MoPt (Pmma, orthorhombic), (001) face, 19.7 Å film by DFT (PBEsol) → density of states within about 0.2 eV of the Fermi level 0.817 states/eV per atom
cadmium tin phosphide (R3m, rhombohedral), (11$\bar{2}$0) face, 6.3 Å film by DFT (PBE) (remark: doubtful) → density of states within about 0.2 eV of the Fermi level 0.177 states/eV per atom
WC-type tungsten mononitride, (11$\bar{2}$0) face, 11.4 Å film by DFT (PBEsol) → density of states within about 0.2 eV of the Fermi level 0.508 states/eV per atom
PdNiSi$_2$ (P2$_1$, monoclinic) by DFT (PBEsol) → density of states within about 0.2 eV of the Fermi level 0.308 states/eV per atom
VNbS4 (Cmmm), (100) surface, 16.4 Å film by DFT (PBE) → density of states within about 0.2 eV of the Fermi level 0.731 states/eV per atom
AuCuSn2 (P-6m2), (11-20) surface, 4.2 Å film by DFT (PBEsol) (remark: doubtful) → density of states within about 0.2 eV of the Fermi level 0.413 states/eV per atom
Ti$_2$Nb$_5$ (C2/m, monoclinic) by DFT (PBE) → density of states within about 0.2 eV of the Fermi level 1.573 states/eV per atom
ordered Ba$_{0.5}$Sr$_{0.5}$ (Cmmm, orthorhombic), (010) face, 6.7 Å film by DFT (PBE) → density of states within about 0.2 eV of the Fermi level 1.401 states/eV per atom
1T-TiSSe, atomically thin sheet, 1 layer by r2SCAN meta-GGA → density of states within about 0.2 eV of the Fermi level 0.177 states/eV per atom
rhodium germanide, (100) thin film, about 9 Å thick, with As for the outermost Ge by DFT (PBE) → density of states within about 0.2 eV of the Fermi level 0.617 states/eV per atom
MnP-type NiSi (Pnma), (110) surface, 8.4 Å film by DFT (PBEsol) → density of states within about 0.2 eV of the Fermi level 0.338 states/eV per atom
FeCl2 (R-3m), sheet, 2 layers by rev-vdW-DF2 → density of states within about 0.2 eV of the Fermi level 0.803 states/eV per atom, spin polarisation near the Fermi level -100 %, largest spin moment on one atom 3.498 μB
ZrTa$_2$C$_3$ (Immm, orthorhombic), (001) face, 4.8 Å film by DFT (PBE) → density of states within about 0.2 eV of the Fermi level 0.686 states/eV per atom
HfTa$_2$C$_3$ (Immm, orthorhombic) by DFT (PBEsol) → density of states within about 0.2 eV of the Fermi level 0.283 states/eV per atom
ScNbS$_4$ (P2/m, monoclinic), atomically thin sheet, 3 layers by PBE+D3(BJ) → density of states within about 0.2 eV of the Fermi level 0.119 states/eV per atom
SnSTe (P3m1), sheet, 1 layer by r2SCAN+rVV10 → density of states within about 0.2 eV of the Fermi level 0.301 states/eV per atom